Calculations on AuBiOTe (No. 67) with HSE06 hybrid DFT (remark: without LO-TO splitting) yield a highest-frequency Γ mode without LO–TO splitting of 378 1/cm.
With r²SCAN+SOC, we obtain for SrFe2O6 (No. 162) (remark: not the ground state) a largest local magnetic moment (spin contribution) of 2.447 μB and a largest orbital moment magnitude on any atom of 0.003 μB.
With MACE-MPA-0 (machine-learned potential), we obtain for TiCu3 (No. 194) (remark: without LO-TO splitting) a highest-frequency Γ mode without LO–TO splitting of 227 1/cm.
Calculations on Si2S3O (C2) (+3% biaxial strain in the (010) plane, other dimensions held) with HSE06+BSE yield a lowest direct exciton binding energy of 0.614 eV, an energy of the lowest optically active exciton of 3.864 eV and a BSE refractive index at 589 nm of 2.254.